Computed values

1. BiO₂ (C2/c): HSE06 electronic permittivity 5.79, refractive index 2.41, birefringence 0.154, reflectance below the gap 0.171, electronic polarisability 6.29 Å³ per formula unit
2. B₂GaO₆Sc (R-3): r2SCAN electronic permittivity 3.57, ionic permittivity 8.11, refractive index 1.89, birefringence 0.083, reflectance below the gap 0.095, electronic polarisability 10.2 Å³ per formula unit